Formula	Symmetry	System	Method	Remark	Result
P substituting for Co at the Σ11 (113)[1-10] symmetric tilt grain boundary in fluorite CoSi2	-	most stable site, one solute atom per 0.94 nm²	DFT-r2SCAN	-	nearest Si neighbour distance from the P solute 2.21 Å; nearest Co neighbour distance from the P solute 2.23 Å; net Bader charge of the P solute -1.51 e; Voronoi polyhedral volume of the P solute atom 13.2 Å3
gaseous RuF(CO)3⁺	-	cation of: tricarbonylfluororuthenium	ωB97M-V//ωB97X-D3(BJ)	-	ground state multiplicity M 1
adsorbate-free Cu(111)	-	band of the skeletal bend at CH bonded to two C (mixed with the skeletal bend at CH bonded to two C and Cu; skeletal bend at C bonded to two C and N; the 5th highest in wavenumber of 5 such; one mode per cell) at the reacting site after the step aniline → NHPh* + H* (aniline dissociates at a bond to H), A_cell = 0.9 nm²	r2SCAN+rVV10	such values missed their lab check in r2SCAN+rVV10; the product may have lower forms	vibrational frequency in the harmonic approximation 405 1/cm; harmonic band position after H → D exchange 361 1/cm
CuAl2	I4/mcm	free-standing 2.9 nm thick (100) film, 29 atomic layers, both faces Al-terminated and cut 1.09 Å above the next Al layer, 300 K, current along [001], by projection on atomic spheres	DFT-r2SCAN	-	ballistic conductance projected onto layer 7 from the top (Al), normalised to the total 2.4 %; ballistic conductance projected onto layer 8 from the top (Al), normalised to the total 2.3 %; ballistic conductance projected onto layer 9 from the top (Cu), normalised to the total 6.0 %; ballistic conductance projected onto layer 10 from the top (Al), normalised to the total 2.4 %; ballistic conductance projected onto layer 11 from the top (Al), normalised to the total 2.4 %; ballistic conductance projected onto layer 12 from the top (Cu), normalised to the total 5.9 %